rock-salt ScN in Fm-3m, neutral Sc vacancy, 32-atom cell, N-rich by optB88-vdW (remark: doubtful: it includes the strain energy of another functional's geometry) => defect formation energy 4.64 eV
ordered Ta0.5Nb0.5N in P-3m1, neutral niobium vacancy defect, 32-atom supercell, referenced to the pure elements by PET-OMat-S (machine-learned potential) => defect formation energy 1.21 eV
Cr3Fe4 in C2/m by MEAM (force field) (remark: without LO-TO splitting) => top optical phonon 293 cm-1
In4GaAs2Sb3 in Cm by PET-OMAD-S (machine-learned potential) => volume 30.7 Å³/atom
TaNbC2 in R-3m, neutral Nb-on-Ta antisite, 28-atom cell by GGA-PBE => density of states within about 0.4 eV of the Fermi level 0.335 states/eV per atom
MgZn2Te3 in P-4m2, neutral Zn vacancy (site 1 of 2), 24-atom cell by GGA-PBEsol => theoretical widest gap near the Fermi level 1.344 eV, theoretical gap between filled and empty levels 0.000 eV
ordered Ga0.8Al0.2P (100) in Imm2, 7.8 Å thick by PBE+D4 => electron affinity 4.10 eV
In2AlAs3 (100) in I-4m2, 4.2 Å thick by optB88-vdW => electron affinity 3.53 eV
α-MoSi2 (001) in I4/mmm, 15.6 Å thick by GGA-PBE => work function 4.46 eV; vs observed: MoSi2 (I4/mmm): work function 4.5 eV
InGaTe2 in P2/m, neutral In-on-Ga antisite (site 1 of 2), 24-atom cell, from the pure elements by SevenNet-l3i5 (machine-learned potential) => defect formation energy -0.16 eV
ScAlO3 in R32, lead substitutional on aluminum, 1/8 substitution by GGA-PBEsol => lattice constant a 5.133 Å, lattice constant c 13.68 Å, mean distance from the doped site to its 6 nearest neighbours 2.291 Å, change in volume per atom 3.661 %
Al2S3 in R-3c by HSEsol => theoretical band gap 3.32 eV; vs observed: Al2S3 (P61): band gap 4.1 eV